First-principles data

Calculations on Te substituting for O in monoclinic ZrO₂ (P2₁/c, No. 14) (charge +1, spin 1/2, on the O site with 3 Zr at a mean 2.09 Å, about C1 symmetry, nucleus: Zr with 6 O at 2.04 to 2.31 Å and 1 Te at 2.71 Å, 2.71 Å from the atom with the most spin) with HSE (remark: this charge is never the stable one; the isotropic part lacks core polarization) yield a ⁹¹Zr anisotropic hyperfine coupling constant b (A∥ = a + 2b) of -13.8 MHz.